Relaxed structures from a DFT study of these cases:
- C on O's site with added H near the interface of amorphous HfO2 on amorphous InGaZnO4
- C on O's site near the interface of amorphous HfO2 on amorphous InGaZnO4

They can include metastable forms and reference structures, such as a clean host or a free molecule. Learned potentials proposed many of the starting structures, and made any amorphous part.

A periodic cell (CGa20HHf40In20O159Zn20, charge +7), relaxed in r2SCAN:
261
Lattice="11 0 0 0 11 0 0 0 26.3517" pbc="T T T"
In 1.838 9.326 0.037
O 7.708 0.997 0.132
O 5.931 8.41 0.117
O 5.062 0.01 0.508
Ga 0.907 4.44 0.621
In 9.407 2.213 0.727
O 3.327 7.908 0.733
O 10.368 5.901 0.834
Zn 5.232 1.943 0.973
O 0.142 8.377 1.111
Zn 6.813 7.255 1.408
O 4.264 4.956 1.683
O 7.207 5.358 1.708
In 4.528 9.442 1.704
In 9.509 9.626 1.785
In 1.99 1.079 1.926
O 1.659 5.55 1.872
O 7.312 9.926 1.856
O 1.062 2.951 1.963
Ga 9.019 5.6 2.102
O 2.385 10.036 2.078
Zn 7.376 0.835 2.234
O 6.702 2.621 2.203
Ga 0.469 6.907 2.259
O 8.636 7.588 2.289
O 3.817 1.964 2.374
O 9.443 3.713 2.386
O 9.389 0.714 2.48
Zn 2.974 3.775 2.527
In 3.401 6.686 2.478
H 7.098 9.224 2.486
Zn 5.745 4.353 2.669
O 5.385 7.726 2.735
O 1.661 7.733 3.379
Zn 7.911 3.304 3.483
O 10.345 5.951 3.538
In 0.262 3.936 3.719
Ga 1.383 9.539 3.674
O 10.362 9.409 3.797
O 1.215 0.492 3.947
O 6.131 0.61 3.974
O 4.724 9.897 3.979
Zn 4.565 1.909 4.181
O 2.243 4.04 4.331
C 5.817 10.436 4.313
O 5.209 3.708 4.42
In 10.107 0.567 4.519
In 9.424 7.619 4.507
O 3.681 6.737 4.66
In 5.678 7.607 4.831
O 7.607 6.845 5.019
O 6.655 9.702 5.054
O 10.608 2.604 5.166
O 8.047 3.974 5.204
O 8.214 0.91 5.531
In 3.81 4.792 5.5
O 1.986 9.399 5.461
O 3.936 1.105 5.918
Ga 2.848 7.84 5.903
In 1.812 0.579 6.08
Ga 7.308 5.404 6.182
Ga 7.941 2.535 6.323
O 5.557 5.914 6.32
O 10.844 10.764 6.399
O 10.08 7.508 6.484
O 4.547 8.562 6.514
Ga 7.418 10.67 6.609
Ga 10.848 3.119 6.934
Zn 0.433 8.82 6.903
Ga 4.36 10.398 6.876
Zn 4.506 2.599 7.269
O 6.449 2.861 7.352
O 3.365 4.186 7.417
O 0.251 4.817 7.359
O 1.964 7.249 7.351
O 1.017 1.861 7.635
Ga 9.946 6.096 7.648
O 9.268 2.414 7.675
O 8.379 5.107 7.659
O 5.923 10.867 7.67
Zn 5.17 7.133 7.836
O 8.596 10.055 7.826
O 2.848 10.674 7.806
Zn 1.974 5.44 8.088
In 10.201 0.423 8.322
O 6.923 7.232 8.635
O 0.546 9.439 8.81
In 7.751 3.453 9.009
Zn 2.061 1.919 9.201
Zn 5.622 1.099 9.275
O 4.056 2.46 9.298
O 4.444 6.177 9.326
In 7.766 8.918 9.3
Ga 2.329 9.783 9.341
O 10.253 6.635 9.42
O 7.404 1.491 9.707
Ga 4.205 4.325 9.793
O 3.757 8.747 9.887
O 2.311 5.276 10.116
Ga 10.923 8.271 10.118
O 6.125 4.319 10.224
O 10.097 0.844 10.311
O 2.199 0.228 10.424
In 6.298 6.549 10.574
Ga 3.135 7.02 10.563
O 8.851 3.905 10.734
O 9.329 9.004 10.671
O 1.549 2.567 10.944
Ga 9.58 5.62 10.851
O 6.473 8.807 10.938
O 5.082 0.443 11.008
O 1.488 7.938 11.053
Ga 4.841 9.639 11.185
In 8.274 0.557 11.286
Zn 0.591 0.492 11.522
In 3.471 1.63 11.575
Ga 1.677 4.252 11.615
O 8.151 6.474 11.6
Zn 6.871 3.502 11.848
O 3.76 3.874 11.756
O 10.957 5.011 11.904
O 4.534 6.698 11.88
In 9.768 3.131 12.531
In 8.702 8.437 12.64
O 0.218 9.846 12.572
O 7.816 2.092 12.754
Ga 4.45 5.175 12.897
O 4.244 9.331 12.858
Ga 1.083 8.263 12.993
O 8.072 10.483 13.005
O 10.832 1.508 13.139
O 6.204 4.611 13.267
O 10.44 7.344 13.311
O 2.803 0.967 13.383
O 2.024 6.623 13.43
O 1.407 3.866 13.509
Zn 5.585 8.259 13.619
Zn 7.785 5.831 13.856
O 7.293 7.663 13.891
O 9.369 4.55 14.001
Zn 10.313 10.697 13.984
Hf 0.256 5.606 14.121
Zn 3.277 10.232 14.23
Hf 1.493 2.061 14.442
Hf 7.416 0.889 14.623
O 4.169 5.382 14.703
O 1.843 8.787 14.738
O 5.674 2.218 15.063
Hf 2.975 7.046 15.276
Hf 5.654 4.188 15.415
O 4.706 8.115 15.364
O 8.987 10.852 15.387
O 0.696 0.274 15.494
O 8.463 2.327 15.643
O 6.092 10.759 15.692
O 2.905 2.573 15.825
O 7.319 5.192 15.755
O 1.628 5.564 15.828
O 0.133 2.79 15.852
O 10.189 5.95 15.883
O 3.358 10.65 16.104
Hf 9.161 4.226 16.223
Hf 4.505 1.209 16.494
Hf 10.033 1.147 16.558
Hf 1.249 9.661 16.703
Hf 5.83 8.996 16.801
O 7.48 7.947 16.949
O 2.356 7.775 17.129
O 10.762 8.194 17.128
Hf 1.743 3.314 17.431
O 5.351 4.292 17.354
Hf 0.555 6.346 17.429
O 10.837 4.269 17.657
O 10.436 10.547 17.799
O 5.051 7.35 17.928
O 5.83 1.436 18.009
O 8.276 4.576 18.012
Hf 6.73 6.067 18.122
Hf 9.005 8.694 18.133
O 3.437 2.228 18.235
O 9.293 1.956 18.259
O 2.196 10.163 18.339
O 0.989 1.867 18.531
O 2.072 5.093 18.544
O 5.048 9.874 18.519
O 7.902 10.331 18.53
Hf 3.497 8.424 18.942
Hf 5.182 3.17 19.093
O 8.068 7.145 19.226
Hf 9.761 3.759 19.32
O 10.547 6.068 19.333
Hf 9.626 0.394 19.592
Hf 2.485 0.791 19.587
Hf 6.276 0.212 19.69
O 1.643 7.707 19.692
O 5.869 5.213 19.759
O 9.942 8.824 20.003
O 6.784 2.487 20.159
Hf 1.332 5.692 20.342
O 4.501 1.212 20.353
O 0.455 0.109 20.588
O 8.639 4.781 20.645
O 2.918 9.864 20.578
O 9.669 2.144 20.718
O 4.075 3.79 20.705
O 0.406 3.955 20.715
O 4.249 7.554 20.65
O 8.057 0.143 20.874
Hf 9.213 6.741 20.909
Hf 0.789 9.064 20.998
O 2.204 1.909 21.328
O 5.919 9.92 21.405
Hf 4.61 5.645 21.463
Hf 7.359 3.623 21.687
Hf 0.323 2.181 21.828
O 0.129 6.997 21.771
O 7.805 7.84 21.908
O 2.513 5.888 21.974
Hf 4.129 9.209 22.089
Hf 4.041 2.248 22.193
O 6.365 5.279 22.418
Hf 7.83 9.822 22.371
O 2.054 8.631 22.625
O 9.925 9.579 22.619
O 3.92 0.125 22.865
O 6.056 2.391 22.861
O 8.862 5.76 22.955
O 4.069 4.221 23.09
O 8.574 2.98 23.171
O 4.967 7.541 23.232
Hf 1.487 6.895 23.388
O 0.533 0.826 23.497
O 0.303 3.395 23.491
Hf 7.178 6.818 23.574
O 8.385 0.224 24.003
O 7.151 8.855 24.136
O 3.174 2.149 24.227
Hf 9.668 4.413 24.24
Hf 10.28 10.49 24.36
Hf 7.224 1.97 24.482
O 5.966 0.31 24.577
O 10.982 6.1 24.585
Hf 3.979 0.325 24.847
O 2.905 6.241 24.8
O 0.442 8.747 24.88
O 3.525 9.353 24.913
Hf 1.124 2.116 25.017
Hf 3.967 4.261 24.989
O 5.553 5.769 25.243
Hf 4.422 7.503 25.218
O 8.286 6.521 25.355
O 8.236 3.538 25.579
O 5.512 3.002 25.707
Hf 10.025 7.407 25.797
Hf 7.047 10.07 25.788
O 10.72 3.486 25.943
O 2.262 3.715 25.947
O 10.68 0.881 25.971
O 9.072 9.382 26.023
O 2.242 0.548 26.139
Zn 6.83 4.677 26.225

A periodic cell (CGa20HHf40In20O159Zn20, charge +7), relaxed in r2SCAN:
261
Lattice="11 0 0 0 11 0 0 0 26.3517" pbc="T T T"
O 7.733 0.956 0.128
In 1.927 9.303 0.064
O 6.049 8.482 0.172
O 5.097 0.045 0.445
Ga 0.903 4.486 0.587
In 9.399 2.236 0.733
O 3.465 7.976 0.733
Zn 5.202 1.977 0.923
O 10.281 5.897 0.935
O 0.229 8.368 1.17
O 4.266 4.875 1.404
Zn 6.885 7.501 1.635
O 7.229 5.519 1.658
O 1.72 5.699 1.677
In 4.708 9.514 1.755
In 9.559 9.608 1.843
In 1.985 1.083 1.908
O 1.046 3 1.968
Zn 7.352 0.771 2.104
O 2.529 10.033 2.149
O 6.646 2.534 2.196
O 3.781 2.021 2.301
Ga 8.969 5.582 2.299
Ga 0.457 6.875 2.302
Zn 5.813 4.427 2.432
In 3.536 6.621 2.351
O 8.691 7.706 2.352
O 9.377 0.655 2.455
O 9.351 3.679 2.509
Zn 2.945 3.857 2.462
O 6.805 10.018 2.512
O 5.317 7.78 2.849
H 6.993 9.698 3.421
O 1.691 7.668 3.466
Zn 7.802 3.111 3.552
O 10.382 5.969 3.602
Ga 1.476 9.582 3.684
In 0.213 3.886 3.762
O 10.505 9.374 3.812
O 1.272 0.5 3.942
Zn 4.496 2.147 4.072
O 5.234 3.936 4.176
O 2.165 4.384 4.204
In 10.166 0.472 4.504
O 7.695 6.075 4.492
O 3.795 6.519 4.543
In 9.193 7.625 4.534
O 6.037 1.224 4.939
In 5.84 7.296 4.863
O 4.541 10.593 4.916
O 7.447 8.784 5.007
O 10.759 2.484 5.228
Ga 2.284 7.279 5.228
O 7.924 3.323 5.364
O 2.251 9.195 5.385
C 5.53 0.191 5.468
In 3.823 4.624 5.526
O 8.392 0.461 5.564
O 3.425 2.153 5.756
Ga 7.364 4.968 5.946
In 1.758 0.961 6.084
O 5.714 5.628 6.328
Ga 7.539 1.876 6.42
Ga 3.8 9.579 6.399
Ga 7.734 9.932 6.354
O 0.028 10.675 6.407
O 9.84 7.602 6.534
O 4.882 8.193 6.551
O 5.978 10.759 6.608
O 1.662 7.071 6.9
Zn 0.457 8.737 6.875
Ga 10.47 3.102 6.97
Zn 4.217 2.613 7.426
O 0.067 4.768 7.364
O 8.388 4.935 7.501
O 3.014 10.755 7.544
O 6.212 2.397 7.65
O 3.421 4.464 7.577
Ga 9.808 6.124 7.631
O 0.757 1.927 7.73
O 9.006 2.179 7.694
Zn 5.409 6.857 7.83
Zn 1.791 5.458 8.033
O 8.417 10.086 8.019
In 10.182 0.325 8.282
O 7.134 6.984 8.749
O 0.645 9.397 8.776
In 7.731 3.513 8.991
Ga 2.398 10.035 9.168
Zn 5.586 1.41 9.316
Zn 1.716 2.229 9.283
O 3.804 2.604 9.38
O 4.462 6.347 9.397
O 10.234 6.71 9.374
In 7.922 8.688 9.422
Ga 4.094 4.49 9.671
O 3.638 8.873 9.863
O 2.261 5.388 10.051
Ga 0.016 8.299 10.146
O 2.035 0.426 10.248
O 7.183 1.874 10.237
O 6.044 4.369 10.152
O 10.014 0.781 10.271
O 8.98 3.958 10.625
Ga 3.13 7.131 10.571
In 6.286 6.506 10.68
O 4.886 0.459 10.78
Ga 9.609 5.681 10.825
O 9.432 8.986 10.784
O 6.433 8.794 10.876
O 1.339 2.713 11.048
Ga 4.834 9.675 11.107
O 1.477 7.891 11.157
In 8.287 0.556 11.361
Zn 0.522 0.494 11.509
In 3.349 1.716 11.474
Ga 1.674 4.405 11.649
O 8.188 6.496 11.637
O 3.643 3.975 11.747
Zn 6.774 3.299 11.763
O 10.972 5.174 11.942
O 4.506 6.767 11.944
In 9.813 3.188 12.482
O 0.297 9.895 12.61
In 8.724 8.432 12.758
O 4.294 9.444 12.815
O 7.915 2.101 12.861
Ga 4.437 5.187 12.892
Ga 1.105 8.286 13.047
O 7.999 10.443 13.033
O 10.826 1.528 13.136
O 6.18 4.532 13.164
O 2.797 1.021 13.313
O 1.367 3.915 13.541
O 2.036 6.631 13.484
O 10.459 7.431 13.456
Zn 5.552 8.263 13.557
Zn 7.762 5.764 13.761
O 7.235 7.6 13.873
O 9.398 4.562 14.004
Zn 10.383 10.723 14.02
Hf 0.254 5.644 14.167
Zn 3.291 10.29 14.193
Hf 1.499 2.102 14.418
Hf 7.456 0.909 14.65
O 4.208 5.401 14.706
O 1.893 8.814 14.758
O 5.697 2.217 15.059
Hf 3.005 7.049 15.298
O 4.716 8.14 15.334
Hf 5.674 4.186 15.4
O 9.039 10.866 15.388
O 0.735 0.302 15.509
O 8.483 2.328 15.707
O 7.34 5.174 15.697
O 6.119 10.777 15.721
O 2.923 2.586 15.808
O 0.154 2.81 15.855
O 1.653 5.562 15.87
O 10.201 5.973 15.924
O 3.383 10.669 16.081
Hf 9.171 4.241 16.214
Hf 4.525 1.224 16.485
Hf 10.071 1.172 16.577
Hf 1.285 9.679 16.703
Hf 5.834 9.007 16.776
O 7.5 7.987 16.943
O 2.381 7.791 17.145
O 10.793 8.218 17.14
O 5.378 4.291 17.343
Hf 1.762 3.338 17.414
Hf 0.58 6.364 17.451
O 10.861 4.282 17.665
O 10.455 10.566 17.818
O 5.062 7.354 17.914
O 5.832 1.445 18.013
O 8.288 4.603 17.999
Hf 6.74 6.083 18.134
Hf 9.026 8.72 18.126
O 3.448 2.255 18.232
O 9.319 1.978 18.281
O 2.234 10.182 18.338
O 1.008 1.877 18.512
O 5.073 9.876 18.52
O 2.098 5.1 18.565
O 7.935 10.361 18.558
Hf 3.521 8.432 18.944
Hf 5.183 3.186 19.092
O 8.097 7.161 19.21
Hf 9.78 3.786 19.316
O 10.58 6.07 19.347
Hf 9.63 0.42 19.597
Hf 2.499 0.814 19.58
Hf 6.281 0.226 19.688
O 1.661 7.714 19.703
O 5.872 5.233 19.754
O 9.966 8.816 20.014
O 6.8 2.49 20.129
O 4.508 1.236 20.35
Hf 1.368 5.697 20.361
O 0.457 0.13 20.599
O 8.643 4.806 20.627
O 2.924 9.873 20.588
O 9.655 2.181 20.742
O 4.091 3.815 20.73
O 0.42 3.968 20.726
O 4.259 7.558 20.652
O 8.069 0.172 20.895
Hf 9.259 6.759 20.889
Hf 0.811 9.073 21.007
O 2.211 1.932 21.317
O 5.935 9.925 21.405
Hf 4.636 5.663 21.492
Hf 7.406 3.596 21.657
Hf 0.331 2.187 21.823
O 0.165 7.007 21.79
O 7.831 7.851 21.872
O 2.539 5.888 22.007
Hf 4.142 9.227 22.096
Hf 4.038 2.275 22.203
O 6.416 5.261 22.395
Hf 7.856 9.834 22.357
O 2.067 8.643 22.649
O 9.947 9.58 22.639
O 3.934 0.148 22.848
O 6.072 2.4 22.816
O 8.928 5.773 22.93
O 8.573 2.988 23.2
O 4.109 4.237 23.154
O 5.002 7.52 23.194
Hf 1.524 6.904 23.413
O 0.527 0.83 23.497
O 0.303 3.4 23.496
Hf 7.218 6.807 23.502
O 8.393 0.185 24.04
O 7.154 8.822 24.106
O 3.115 2.127 24.197
Hf 9.681 4.425 24.239
Hf 10.311 10.495 24.377
O 5.982 0.307 24.483
Hf 7.174 2.016 24.478
O 0.036 6.096 24.659
Hf 3.998 0.358 24.833
O 2.969 6.318 24.832
O 0.453 8.763 24.948
O 3.594 9.37 24.871
Hf 1.128 2.133 25.011
Hf 4.021 4.295 25.061
O 5.621 5.799 25.209
Hf 4.514 7.544 25.211
O 8.347 6.494 25.304
O 5.468 2.883 25.589
O 8.216 3.553 25.601
Hf 7.076 10.095 25.672
O 2.254 3.727 25.919
Hf 10.063 7.393 25.864
O 10.682 0.908 25.979
O 10.704 3.512 25.955
Zn 7.112 5.025 26.134
O 9.049 9.351 26.119
O 2.246 0.52 26.16

A periodic cell (CGa20HHf40In20O159Zn20, charge +7), relaxed in HSE06:
261
Lattice="11 0 0 0 11 0 0 0 26.3517" pbc="T T T"
In 1.78 9.37 0.119
O 7.685 0.932 0.228
O 6.028 8.52 0.187
O 5.084 0.011 0.344
O 3.361 8.051 0.542
In 9.383 2.259 0.664
Ga 1.116 4.275 0.672
Zn 5.206 1.961 0.862
O 9.927 6.238 1.067
O 0.112 8.49 1.134
O 4.148 4.979 1.504
O 7.226 5.545 1.598
Zn 6.822 7.477 1.636
In 4.573 9.488 1.647
O 1.532 5.664 1.685
In 9.511 9.673 1.859
In 2.061 1.077 2.049
Zn 7.22 0.702 2.132
O 1.131 2.938 2.053
O 2.508 10.063 2.139
O 3.879 1.97 2.315
In 3.323 6.718 2.323
Ga 0.327 6.929 2.266
O 6.563 2.531 2.396
O 9.415 3.655 2.4
Zn 5.815 4.558 2.399
Ga 8.87 5.51 2.486
O 9.165 0.663 2.592
O 8.341 8.148 2.588
Zn 3.146 3.788 2.718
O 5.187 7.721 2.737
O 5.933 10.529 3.038
O 1.693 7.735 3.203
Zn 8.14 2.867 3.539
O 10.408 5.963 3.612
Ga 1.392 9.481 3.69
In 0.247 3.945 3.757
O 10.428 9.362 3.831
Zn 5.122 2.219 3.879
O 1.179 0.442 3.959
O 4.922 4.076 4.033
O 7.901 5.87 4.211
C 5.441 10.645 4.258
O 2.175 4.012 4.44
In 10.084 0.414 4.598
In 9.08 7.685 4.553
O 3.606 6.776 4.684
O 4.77 9.707 4.734
In 5.602 7.638 4.813
O 5.626 0.716 4.904
O 10.327 2.593 5.082
O 7.382 3.188 5.208
H 2.703 2.629 5.349
In 3.8 4.899 5.501
O 7.343 8.536 5.488
O 1.989 9.306 5.462
O 8.146 0.365 5.626
Ga 7.383 4.959 5.718
O 3.241 1.933 5.807
Ga 2.825 7.781 6.016
In 1.895 0.36 6.144
O 5.808 5.819 6.052
Ga 7.546 1.879 6.448
O 9.904 7.399 6.434
O 10.894 10.654 6.412
Ga 7.524 9.929 6.62
O 4.521 8.063 6.833
Ga 10.554 2.984 6.893
Zn 0.299 8.677 6.858
O 8.321 4.864 7.338
O 1.711 7.205 7.303
Zn 4.187 2.614 7.4
O 0.087 4.648 7.392
O 3.464 4.476 7.456
O 0.791 1.782 7.632
O 6.167 2.302 7.614
Ga 9.8 5.989 7.57
O 9.01 2.172 7.651
Zn 5.57 6.605 7.787
O 3.056 10.619 7.775
Ga 4.51 9.521 7.885
O 6.153 10.28 7.929
Zn 1.799 5.417 8.048
O 8.748 9.838 7.977
In 10.199 0.303 8.32
O 7.162 6.951 8.81
O 0.533 9.424 8.777
In 7.712 3.465 8.953
Zn 5.851 0.974 9.099
Zn 1.708 2.175 9.211
O 3.708 2.631 9.327
O 4.489 6.255 9.348
O 10.225 6.604 9.325
Ga 2.228 9.922 9.343
In 7.86 8.738 9.405
O 3.811 8.917 9.675
Ga 4.127 4.419 9.753
O 6.078 4.334 10.129
O 2.268 5.375 10.064
Ga 10.969 8.201 10.059
O 7.203 1.803 10.177
O 2.03 0.384 10.326
O 10.011 0.781 10.292
Ga 3.162 7.06 10.487
O 8.964 3.913 10.585
O 4.915 0.445 10.692
In 6.306 6.475 10.693
Ga 9.577 5.635 10.791
O 9.417 8.862 10.769
O 6.449 8.768 10.906
O 1.339 2.69 10.986
O 1.599 8.066 10.959
Ga 4.894 9.7 11.136
In 8.309 0.585 11.382
In 3.396 1.704 11.373
Zn 0.519 0.56 11.536
Ga 1.662 4.364 11.6
Zn 6.761 3.277 11.728
O 3.677 3.955 11.706
O 8.177 6.415 11.659
O 10.965 5.149 11.893
O 4.5 6.747 11.865
In 9.803 3.201 12.468
O 0.303 9.919 12.593
In 8.754 8.44 12.734
O 7.92 2.123 12.845
O 4.282 9.426 12.792
Ga 4.421 5.195 12.861
Ga 1.137 8.334 12.985
O 8.036 10.46 13.034
O 6.155 4.534 13.122
O 2.856 1.073 13.25
O 10.849 1.585 13.153
O 2.054 6.7 13.394
O 10.504 7.446 13.358
O 1.433 3.959 13.49
Zn 5.602 8.334 13.589
Zn 7.753 5.769 13.696
O 7.271 7.628 13.834
O 9.439 4.582 13.967
Zn 10.442 10.751 14.037
Hf 0.28 5.677 14.104
Zn 3.292 10.346 14.163
Hf 1.562 2.146 14.374
Hf 7.51 0.938 14.666
O 4.213 5.451 14.661
O 1.908 8.856 14.718
O 5.756 2.25 15.066
Hf 3.016 7.11 15.245
O 4.742 8.172 15.33
Hf 5.666 4.219 15.376
O 9.095 10.915 15.398
O 0.789 0.329 15.495
O 7.35 5.174 15.611
O 8.567 2.363 15.689
O 6.158 10.805 15.702
O 2.988 2.636 15.764
O 0.252 2.834 15.823
O 1.67 5.633 15.793
O 10.23 6.015 15.858
O 3.421 10.703 16.055
Hf 9.176 4.3 16.157
Hf 4.56 1.256 16.471
Hf 10.146 1.224 16.584
Hf 1.316 9.699 16.689
Hf 5.852 9.043 16.778
O 7.522 8.043 16.927
O 2.407 7.827 17.103
O 10.818 8.249 17.114
O 5.407 4.332 17.32
Hf 1.789 3.357 17.368
Hf 0.599 6.388 17.397
O 10.872 4.311 17.601
O 10.466 10.595 17.815
O 8.305 4.66 17.938
O 5.091 7.403 17.909
O 5.848 1.471 18
Hf 6.749 6.121 18.15
Hf 9.053 8.763 18.106
O 3.463 2.283 18.194
O 9.346 2.007 18.275
O 2.256 10.198 18.327
O 1.029 1.882 18.434
O 2.098 5.128 18.503
O 5.087 9.912 18.508
O 7.953 10.392 18.57
Hf 3.545 8.464 18.947
Hf 5.193 3.219 19.073
O 8.122 7.207 19.186
Hf 9.8 3.831 19.263
O 10.604 6.087 19.302
Hf 9.617 0.452 19.594
Hf 2.503 0.84 19.556
Hf 6.279 0.254 19.683
O 5.868 5.277 19.729
O 1.681 7.729 19.662
O 9.996 8.837 19.993
O 6.799 2.508 20.106
O 4.505 1.268 20.302
Hf 1.391 5.714 20.316
O 8.64 4.841 20.543
O 0.45 0.17 20.581
O 4.249 7.585 20.645
O 2.919 9.889 20.591
O 9.635 2.236 20.734
O 4.093 3.846 20.69
O 0.426 3.99 20.679
Hf 9.288 6.777 20.847
O 8.059 0.199 20.904
Hf 0.845 9.088 20.961
O 2.206 1.974 21.274
O 5.925 9.929 21.395
Hf 4.659 5.693 21.492
Hf 7.496 3.581 21.622
O 0.189 7.019 21.739
Hf 0.332 2.222 21.801
O 7.869 7.869 21.848
O 2.537 5.885 21.977
Hf 4.134 9.232 22.142
Hf 4.049 2.298 22.151
O 6.467 5.22 22.341
Hf 7.818 9.848 22.35
O 2.045 8.638 22.624
O 3.943 0.213 22.741
O 9.892 9.606 22.655
O 6.106 2.442 22.773
O 8.97 5.742 22.855
O 4.137 4.239 23.116
O 5.052 7.362 23.095
O 8.611 3 23.209
Hf 7.22 6.789 23.415
Hf 1.518 6.895 23.381
O 0.493 0.86 23.474
O 0.334 3.424 23.496
O 8.348 0.203 24.064
O 3.112 2.109 24.124
O 7.053 8.817 24.067
Hf 9.723 4.473 24.236
O 5.968 0.393 24.432
Hf 7.162 2.062 24.429
Hf 10.281 10.523 24.358
O 3.855 9.329 24.486
Hf 3.981 0.328 24.736
O 0.025 6.153 24.657
O 2.997 6.3 24.768
O 0.426 8.833 24.938
Hf 1.155 2.123 24.98
Hf 4.06 4.324 25.011
Hf 4.54 7.543 25.141
O 5.625 5.793 25.215
O 8.336 6.473 25.186
O 5.52 2.948 25.587
O 8.268 3.541 25.596
Hf 7.016 10.123 25.613
Hf 9.984 7.455 25.833
O 2.384 3.599 25.931
O 10.669 0.946 25.979
O 10.786 3.578 25.994
O 2.257 0.443 26.075
Zn 7.171 5.049 26.094
O 8.976 9.379 26.094
